Computed values

With r²SCAN+rVV10, we obtain for a (01-1)-oriented surface of SrLa5ZnW2O13Cl5 [P-1, No. 2] (remark: perhaps lowered by a distortion) a surface energy γ of 0.86 J m⁻².